With r2SCAN+rVV10, we obtain for TiTeS in P3m1 a stiffness matrix element C11 of 103 GPa, a stiffness matrix element C12 of 25.7 GPa, a stiffness matrix element C13 of 10.3 GPa, a stiffness matrix element C33 of 38.5 GPa, a stiffness matrix element C44 of 11.4 GPa and a stiffness matrix element C14 of -3.7 GPa.

Calculations on RhCu2Zn6 in C2/m with r2SCAN meta-GGA yield a stiffness matrix element C11 of 198 GPa, a stiffness matrix element C12 of 112 GPa, a stiffness matrix element C13 of 83.9 GPa, a stiffness matrix element C22 of 163 GPa, a stiffness matrix element C23 of 117 GPa and a stiffness matrix element C33 of 178 GPa.

With r2SCAN meta-GGA, we obtain for Pt2Ni5 in C2/m, no. 12 a stiffness matrix element C44 of 111 GPa, a stiffness matrix element C55 of 85.1 GPa, a stiffness matrix element C66 of 113 GPa, a stiffness matrix element C15 of -37.5 GPa, a stiffness matrix element C25 of 1.2 GPa and a stiffness matrix element C35 of 31.9 GPa.

Calculations on BaAs2 in Pc, no. 7 with r2SCAN+rVV10 yield a stiffness matrix element C44 of 22.1 GPa, a stiffness matrix element C55 of 24.5 GPa, a stiffness matrix element C66 of 17.8 GPa, a stiffness matrix element C15 of -5.0 GPa, a stiffness matrix element C25 of 1.6 GPa and a stiffness matrix element C35 of -1.5 GPa.

With r2SCAN+U, we obtain for CrIn2F6 in P-1, no. 2 a stiffness matrix element C45 of 2.3 GPa, a stiffness matrix element C46 of 1.7 GPa and a stiffness matrix element C56 of -0.2 GPa.

With r2SCAN+U, we obtain for Ba2VB2O6 in C2/m, no. 12 a stiffness matrix element C46 of 13.9 GPa.

Calculations on Ni12Tb2As7 in P-6, no. 174 with r2SCAN meta-GGA yield a stiffness matrix element C11 of 243 GPa, a stiffness matrix element C12 of 133 GPa, a stiffness matrix element C13 of 114 GPa, a stiffness matrix element C33 of 234 GPa and a stiffness matrix element C44 of 48.4 GPa.

Calculations on Pb4AgO4Cl in P4/n, no. 85 with r2SCAN+rVV10 yield a stiffness matrix element C16 of 10.3 GPa.

With r2SCAN+rVV10, we obtain for C2H3KN8O2 in P-1 a stiffness matrix element C11 of 37.8 GPa, a stiffness matrix element C12 of 25.3 GPa, a stiffness matrix element C13 of 22.4 GPa, a stiffness matrix element C22 of 37.2 GPa, a stiffness matrix element C23 of 11.5 GPa and a stiffness matrix element C33 of 87.2 GPa.

Calculations on Sr2MnMoO6 in P1 with r2SCAN+U yield a stiffness matrix element C24 of 0.5 GPa, a stiffness matrix element C25 of -5.9 GPa, a stiffness matrix element C26 of 1.0 GPa, a stiffness matrix element C34 of -10.6 GPa, a stiffness matrix element C35 of -3.7 GPa and a stiffness matrix element C36 of 6.9 GPa.

Calculations on GaIrFe2 in P4/mmm, no. 123 with r2SCAN meta-GGA yield a stiffness matrix element C11 of 264 GPa, a stiffness matrix element C12 of 193 GPa, a stiffness matrix element C13 of 158 GPa, a stiffness matrix element C33 of 297 GPa, a stiffness matrix element C44 of 105 GPa and a stiffness matrix element C66 of 120 GPa.

With r2SCAN+rVV10, we obtain for In2BaTe4 in P4/nbm, no. 125 a stiffness matrix element C11 of 38.4 GPa, a stiffness matrix element C12 of 14.8 GPa, a stiffness matrix element C13 of 13.8 GPa, a stiffness matrix element C33 of 59.2 GPa, a stiffness matrix element C44 of 13.4 GPa and a stiffness matrix element C66 of 13.9 GPa.

With r2SCAN meta-GGA, we obtain for Zr2N in P42/mnm, no. 136 a stiffness matrix element C11 of 228 GPa, a stiffness matrix element C12 of 207 GPa, a stiffness matrix element C13 of 102 GPa, a stiffness matrix element C33 of 381 GPa, a stiffness matrix element C44 of 127 GPa and a stiffness matrix element C66 of 122 GPa.

With r2SCAN meta-GGA, we obtain for calcium tin oxide in Imma, no. 74 a stiffness matrix element C11 of 287 GPa, a stiffness matrix element C12 of 85.3 GPa, a stiffness matrix element C13 of 115 GPa, a stiffness matrix element C22 of 282 GPa, a stiffness matrix element C23 of 114 GPa and a stiffness matrix element C33 of 327 GPa.

With r2SCAN meta-GGA, we obtain for SrMgSnP2O8 in P-1, no. 2 a stiffness matrix element C45 of 6.9 GPa, a stiffness matrix element C46 of -4.7 GPa and a stiffness matrix element C56 of -7.8 GPa.

Calculations on Mg2NiNb2O8 in C2/c with r2SCAN+U yield a stiffness matrix element C11 of 245 GPa, a stiffness matrix element C12 of 108 GPa, a stiffness matrix element C13 of 104 GPa, a stiffness matrix element C22 of 259 GPa, a stiffness matrix element C23 of 110 GPa and a stiffness matrix element C33 of 287 GPa.